Computed values

HSE06-D3(BJ)//r²SCAN+rVV10 with a ωB97M-V cluster correction run on a-SiO2 slab carrying 1.4 free OH per nm² of surface, etch step (*O)2SiF2 + HCl(g) → (*O)SiClF2 + *OH (HCl breaking the Si-O back bond; once the site has reacted with 1 HF), at the Si atom initially bonded to two F (1.58, 1.58 Å) and two O (1.59, 1.61 Å), 1.59 Å bond cleaved, 1.45 nm² surface cell (remark: r2SCAN+rVV10 missed its lab check on barriers; one patch of a glass that a learned potential made; one site of one small amorphous model; the surface is metastable, as it has a lower form) finished: activation barrier (from the adsorbed state) = 1.31 eV, transition-state energy (relative to the separated reactants) = 0.96 eV, reverse barrier = 0.74 eV, overall barrier (largest rise from any state to a later one) = 1.31 eV